Calculated properties

Task: estimate the EAM (force field) result for Fe3Co2 in Fmmm (remark: without LO-TO splitting).
Answer: highest zone-center phonon 308 cm-1

Task: estimate the DFT (PBE) result for In2Ga2AlAs5 in R3m.
Answer: lattice constant a 4.183 Å, lattice constant c 51.41 Å, density 4.928 g/cm³, mean distance to the nearest neighbour 2.531 Å and shortest distance between two atoms 2.471 Å

Task: estimate the DFT (PBEsol) result for Cd2Zn2S3Te in P3m1.
Answer: formation energy -0.56 eV/atom

Task: estimate the WC result for the (100) surface of Cd2HgTe3 in I-4m2 (7.1 Å film) (remark: doubtful: it includes the strain energy of another functional's geometry).
Answer: surface energy 0.24 J/m2

Task: estimate the PBE+D3 result for a neutral S vacancy in hexagonal La2O2S in P-3m1 (30-atom cell, from the pure elements).
Answer: formation energy 5.13 eV

Task: estimate the DFT (PBEsol) result for the (11-20) surface of RhCo in P-6m2 (3.9 Å film).
Answer: mean distance to the nearest neighbour 2.376 Å, distance between the film's outermost nuclei 2.549 Å and shortest distance between two atoms 2.210 Å

Q: What does optB86b-vdW give for H4MnO2Cl2 in C2/m (remark: not the ground state)?
A: The magnetic moment is 0.56 μB/atom.

Task: estimate the DFT (PBEsol) result for S substituting for B in BC2N in Pmm2 (1 in 8).
Answer: lattice constant a 2.561 Å, lattice constant b 2.576 Å, lattice constant c 3.751 Å, mean distance from the doped site to its 4 nearest neighbours 1.882 Å and change in volume per atom 5.989 %

Task: estimate the DFT (PBEsol) result for IrPd in P4/mmm.
Answer: density of states within about 0.4 eV of the Fermi level 1.290 states/eV per atom, Drude plasma energy (mean over directions) 7.742 eV, Drude plasma energy (in the basal plane) 7.789 eV, Drude plasma energy (along c) 7.648 eV, resistivity times mean free path, ρλ (mean over directions) 4.847 10⁻¹⁶ Ω m² and resistivity times mean free path, ρλ (in the basal plane) 4.927 10⁻¹⁶ Ω m²

Task: estimate the PBE+rVV10L result for Ti6MoWC2N2 in C2 (remark: doubtful: it includes the strain energy of another functional's geometry).
Answer: formation energy -0.86 eV/atom

Task: estimate the WC result for a neutral interstitial O atom in InGa2Al3N6 in Cm (36-atom cell).
Answer: calculated widest gap near the Fermi level 2.082 eV and calculated gap between filled and empty levels 2.082 eV

Task: estimate the LAK result for Cu6BrF2I3 in P31m (remark: doubtful: it includes the strain energy of another functional's geometry).
Answer: energy of mixing from Cu2BrI and Cu2FI in the P3m1 structure 4.866 meV/atom

Task: estimate the DFT (PBE) result for the (111) surface of La3Ga in Pm-3m (14.3 Å film).
Answer: mean distance to the nearest neighbour 3.324 Å, distance between the film's outermost nuclei 11.44 Å and shortest distance between two atoms 3.253 Å

Measurements on Ge (Fd-3m) find a vacancy formation energy of 192.9 kJ/mol.
Task: estimate the SevenNet-l3i5 (machine-learned potential) result for a neutral Ge vacancy in hexagonal-diamond Ge in P63/mmc (36-atom cell, from the pure elements).
Answer: formation energy 1.52 eV

Task: estimate the DFT (PBEsol) result for P substituting for C (next to 3 Nb and 3 Zr) in ZrNb3C4 in R-3m (6.25% P).
Answer: density of states within about 0.4 eV of the Fermi level 0.314 states/eV per atom

Q: What does DFT (PBE) give for HfZr2N3 in P-3m1 (remark: doubtful: it includes the strain energy of another functional's geometry)?
A: The formation energy is -1.94 eV/atom.

Q: What does PET-MAD-S 1.6 (machine-learned potential) give for Ga2AlAs3 in I-4m2?
A: The volume is 22.9 Å³/atom.

As measured, bulk Ta (Im-3m) has a band gap of 0 eV (a metal, no gap).
Q: What does DFT (PBE) give for the (001) surface of Ta in Im-3m (16.4 Å film)?
A: The calculated band gap is 0.00 eV.

Q: What does HSE06@PBE give for the (100) surface of RbAuI3 in C2/m (11.7 Å film)?
A: The calculated smallest direct gap is 1.385 eV.

Task: estimate the DFT (PBE) result for FeCoNi in Imm2.
Answer: density of states within about 0.4 eV of the Fermi level 1.083 states/eV per atom, spin polarisation near the Fermi level -50.79 % and largest spin moment on one atom 2.492 μB

Task: estimate the DFT (PBEsol) result for Sc3In5BAl3N12 in P31m.
Answer: electron effective mass 0.18 m_e

Q: What does PBE+D3(BJ) give for a sheet of InGaSe3 in R3m (2 layers) (remark: doubtful)?
A: The density of states within about 0.2 eV of the Fermi level is 0.081 states/eV per atom.

Task: estimate the GW (G₀W₀@PBE) result for cubic CsPbCl3 in Pm-3m.
Answer: calculated band gap 3.31 eV

Q: What does AM05 give for WGeSi in I4mm?
A: The density of states within about 0.4 eV of the Fermi level is 0.188 states/eV per atom.

Q: What does MACE-MPA-0+D3(BJ) (machine-learned potential) give for B20 cobalt monosilicide in P2_13?
A: The volume is 10.4 Å³/atom.

Task: estimate the DFT (PBEsol) result for the (001) surface of ZrSi2-type hafnium disilicide (5.5 Å film).
Answer: mean distance to the nearest neighbour 2.524 Å, distance between the film's outermost nuclei 3.828 Å and shortest distance between two atoms 2.372 Å

Q: What does DFT (PBEsol) give for an Al-on-Cd substitution (next to 4 Se) in Cd4Se3Te in Pmm2 (6.25% Al)?
A: The calculated widest gap near the Fermi level is 0.287 eV and the calculated gap between filled and empty levels is 0.000 eV.

Q: What does DFT (PBE) give for the (101) surface of IrCoSi4 in P4/mmm (12.8 Å film)?
A: The work function is 4.98 eV.

Task: estimate the r2SCAN+D3(BJ) result for a P-on-S substitution (site 1 of 3) in NbMoS3Se in P3m1 (1 in 12).
Answer: lattice constant a 3.295 Å, lattice constant c 12.27 Å, mean distance from the doped site to its 3 nearest neighbours 2.423 Å and change in volume per atom -0.351 %

Task: estimate the SevenNet-l3i5 (machine-learned potential) result for SnHf2SiO8 in P-1.
Answer: formation energy -2.73 eV/atom

Task: estimate the PBEsol+D3(BJ) result for the (11-20) surface of MgZnO2 in P3m1 (4.9 Å film).
Answer: ionization potential 5.53 eV

Task: estimate the DFT-LDA result for a sheet of BiSbSTe2 in C2/m (2 layers).
Answer: electron affinity 4.67 eV